With LAK on r2SCAN geometries, we obtain for an O vacancy (charge +1; the missing O was bonded to 3 In; nearest metals In at 1.7 Å, In at 2.2 Å, In at 2.3 Å, Ga at 3.1 Å and Zn at 3.4 Å) in amorphous oxide with a metal composition of In:Ga:Zn = 2:3:1 (remark: not checked against measurements; a learned potential made the glass; this form is never the stable one in HSE06) a standard deviation of the whole ESR pattern from In, Ga and H hyperfine splittings of 298.9 mT, a standard deviation of the whole ESR pattern from In, Ga and H hyperfine splittings (without the nucleus that adds most) of 42.4 mT and a participation ratio of the spin (as a share of a cell of about 170 atoms) of 0.045.
Calculations on Ba on Hf's site in monoclinic HfO2 (space group P21/c) with DD-RSH-CAM yield a transition level above valence band (+3/+1) of 1.56 eV, a transition level below conduction band (+3/+1) of 5.22 eV, a transition level above valence band (-1/-2) of 2.29 eV and a transition level below conduction band (-1/-2) of 4.49 eV.
Calculations on Ba on Ga's site in wurtzite GaN (space group P63mc) (charge -1, no free-carrier scattering, 1e20 defects/cm³, averaged over directions) with PBEsol (partly with r2SCAN force constants) + T-matrix and Boltzmann transport (remark: the same calculation in r2SCAN missed its lab check on dopants that give free carriers; from a small supercell, whose images affect the defect strongly) yield a lattice thermal conductivity at 300 K (with only the defect's mass change) of 139 W/(m K).
With r2SCAN-D4//ωB97X-D3(BJ), we obtain for dissociative electron capture by gaseous MoO(OH)2 to give Mo(OH)2 + O⁻ (remark: not checked against measurements; a ground state's spin is unsure) a thermochemical threshold energy at 0 K of 5.34 eV.
With a collision-limit estimate on r2SCAN-D4//PBE0-D3(BJ) with Lindemann falloff, we obtain for the gas-phase reaction Al(MeCp)(CH3)2 → Al(MeCp)(CH3) + CH3 (remark: not checked against measurements) a log10 of an upper bound on the rate constant in s⁻¹ (300 °C, in 100 Pa of N2) of -8.3.
Calculations on H⁺ release on reaction of aqueous [VO2F2]⁻ with H2O to form [VO2F2(OH)]²⁻ with DLPNO-CCSD(T)/CBS//B3LYP-D4 plus ωB97M-V/SMD solvation with no outer waters and a literature proton hydration energy (remark: the same calculation in ωB97M-V/SMD missed its lab check; the method's mean absolute error on like measurements is 4.4 log units; a large T1 diagnostic) yield a pKa at 25 °C of 17.6.
Calculations on the surface reaction Al(CH3)3Br* + TiBr3* → Al(CH3)2Br* + Ti(CH3)Br3* on the Al-terminated γ-TiAl(110) surface with harmonic transition-state theory on r2SCAN+rVV10//rev-vdW-DF2 (remark: the same calculation in rev-vdW-DF2 missed its lab check on barriers; the barrier may be too low, as DFT didn't follow the whole path; only an estimate, as no saddle converged; the slab's lower magnetic state isn't used) yield a log10 of the backward rate constant in s⁻¹ (300 °C, per site at unit coverages) of 4.1.
With RPBE on rescaled r2SCAN geometries, we obtain for a free-standing 2.27 nm thick (110) film of WSi2 (space group I4/mmm) (10 atomic layers) (remark: not checked against measurements) an excess energy over the bulk crystal (0 K) of 0.160 eV/atom and an excess energy per nominal surface area (0 K) of 2.13 J/m².
Calculations on an O atom (bonded to 3 Ga; 3.12 Å from the defect) at interstitial H (charge -1; as H on metal; nearest metals Ga at 1.5 Å, Ga at 3.0 Å, Ga at 3.1 Å, Ga at 3.1 Å and Ga at 3.2 Å) in Ga2O3 in the amorphous phase with HSE06 on r2SCAN geometries (remark: such values missed their lab check; a learned potential made the glass; usually not the lowest form at this charge) yield a quadrupole coupling C_Q of ¹⁷O of 5.91 MHz.
Calculations on the gas-phase dissociative electron attachment e⁻ + PtHMe3 → PtHMe2⁻ + CH3 with r2SCAN-D4//ωB97X-D3(BJ) (remark: not checked against measurements) yield a thermochemical threshold energy at 0 K of -0.16 eV.
Calculations on C54 TiSi2(001) with one adsorbed C atom per cell (157 Å² surface cell, with a the shortest axis and c the longest) with PBEsol + Boltzmann transport (remark: the same calculation in r2SCAN missed its lab check on pure metals; the bare face reconstructs in this cell) yield a diffuseness 1 - p of electron scattering (share of drift momentum lost, 0 if specular) of 0.471, an added resistivity times thickness per surface of a thick film (averaged over current directions) of 7.77 μΩ cm nm, an added resistivity times thickness per surface of a thick film (current along [100]) of 7.94 μΩ cm nm, an added resistivity times thickness per surface of a thick film (current along [010]) of 7.60 μΩ cm nm, a diffuse-scattering cross-section per defect of 35.4 Å² and a rise in resistivity times thickness over the clean surface's, scaled to one defect per nm² of 5.83 μΩ cm nm.
With PBE0-D3(BJ)//ωB97X-D3(BJ), we obtain for the gas-phase dissociative electron attachment e⁻ + MoCl5(NHMe2) → MoCl5⁻ + HNMe2 (remark: not checked against measurements) a thermochemical threshold energy at 0 K of -2.95 eV.
Calculations on an O atom (bonded to 4 In; 2.99 Å from the defect) at an O vacancy (charge 0; the missing O was bonded to 3 In and 1 Zn; nearest metals In at 1.8 Å, Zn at 2.4 Å, In at 2.6 Å, In at 2.7 Å and In at 3.0 Å) in amorphous In-Zn-O with In:Zn = 5:1 with LAK on r2SCAN geometries (remark: such values missed their lab check; a learned potential made the glass; it may ionize in a larger cell) yield a quadrupole coupling C_Q of ¹⁷O of -3.20 MHz.
Calculations on the reaction [C2H5S]* + Ru(tmm)(CO)3 → [C2H5S]Ru(tmm)(CO)2* + CO (Ru(tmm)(CO)3 = tricarbonyl(trimethylenemethane)ruthenium) at a full inhibitor layer of ethanethiol (bound by EtSH → C2H5S* + ½ H2; 5.0 per nm²) on TiN(100) (clean surface) (1.78 nm² cell, gas at 10 Pa) with transition-state theory on optB88-vdW//r2SCAN+rVV10 (remark: not checked against measurements; an unconfirmed saddle; its electronic state is in doubt; other bonds change too; with estimated vibrations) yield a log10 of the net rate per site in s⁻¹, ignoring competing reactions (150 °C) of -20.5, a log10 of the net rate per site in s⁻¹, ignoring competing reactions (250 °C) of -17.0 and a log10 of the net rate per site in s⁻¹, ignoring competing reactions (350 °C) of -14.7.
Calculations on an In atom (neighbours O at 2.02, 2.09, 2.10 and 2.16 Å; nearest metal In at 3.23 Å; 2.33 Å from the defect) at an O vacancy (charge +1; the missing O was bonded to 3 In and 1 Ga; nearest metals In at 2.0 Å, In at 2.3 Å, In at 2.5 Å, Ga at 2.7 Å and Zn at 3.5 Å) in low-density a-InGaZnO4 (ρ = 4.75 g/cm³) with HSE06 on r2SCAN geometries (remark: a learned potential made the glass; this form is never the stable one in HSE06) yield a net s spin on the atom (in its PAW sphere) of 0.020 electrons, a net p spin on the atom (in its PAW sphere) of 0.014 electrons and a net d spin on the atom (in its PAW sphere) of 0.007 electrons.
Calculations on a C atom (in a molecule with no bond to the surface; bonded to 3 H and C; one of 4 alike) of intact adsorbed Zr(NEtMe)4 on amorphous SiO2 with 4.1 Si-CH3 per nm² (coverage 0.69 per nm²) with r2SCAN on r2SCAN+rVV10 geometries (remark: one small patch, and a learned potential made the glass) yield a Bader charge of C (ground state) of 0.08 e, a Bader charge of C (with the core hole, counting its charge) of -1.08 e, an adsorbate's gain of Bader electrons with the core hole (which overstates the charge transfer) of 0.04 and a range of the initial-state C 1s shifts over the like atoms (highest less lowest) of 0.33 eV.